[r²SCAN+rVV10] two-dimensional α-type In2Se3 monolayer, at -4% biaxial strain, uniform polarization reversal at fixed lattice, starting with the fourfold metal below and sixfold above, s is the path length over all atoms (remark: not checked against measurements): energy relative to the start at s = 2.93 Å = -90.9 meV per 5-atom cell, energy relative to the start at s = 3.38 Å = -71.3 meV per 5-atom cell, energy relative to the start at s = 3.85 Å = -20.9 meV per 5-atom cell, energy relative to the start at s = 4.29 Å = 6.5 meV per 5-atom cell, energy relative to the start at s = 4.69 Å = 10.1 meV per 5-atom cell, energy relative to the start at s = 5.08 Å = 4.2 meV per 5-atom cell
[r²SCAN+rVV10] an α-In2Se3-type monolayer of In2S3, uniform polarization reversal at fixed lattice, starting with the fourfold metal below and sixfold above, s is the path length over all atoms (remark: not checked against measurements): energy relative to the start at s = 2.93 Å = -24.1 meV per 5-atom cell, energy relative to the start at s = 3.41 Å = -14.2 meV per 5-atom cell, energy relative to the start at s = 3.79 Å = 10.4 meV per 5-atom cell, energy relative to the start at s = 4.27 Å = 24.6 meV per 5-atom cell, energy relative to the start at s = 4.64 Å = 19.2 meV per 5-atom cell, energy relative to the start at s = 5.04 Å = 6.8 meV per 5-atom cell